Ba2Te2SeS in P1, +1.2% biaxial strain in the (001) plane by r²SCAN -> lowest zone-center optical phonon frequency (negative if imaginary) 35.15 cm-1
GaBAsSb in Cc by PBEsol -> lowest zone-center optical phonon frequency (negative if imaginary) 82.70 cm-1